{"formula": "amorphous InGaZnO₄ with an O vacancy", "case": "averaged over 6 sites whose O site has 3 In and 1 Ga neighbours", "xc": "HSE06", "remark": "a learned potential made the glass; not checked against measurements; the RPA puts such levels lower in energy; some of its traps are shallow in r2SCAN, and may ionise in a larger cell", "(0/2+) level's depth below the conduction band minimum [eV]": 0.00, "depth of the ε(+2/0) transition level below the CBM, after any downhill hop at each charge [eV]": -0.34, "ε(+2/0) below the CBM, with both charge states at the same site [eV]": 0.04}